| Formula | Space group | Case | Method | Calculated energy band gap [eV] |
|---|---|---|---|---|
| orthorhombic CrMo | Cmmm | superlattice, 1/1 stacking | DFT-PBE | 0.0 |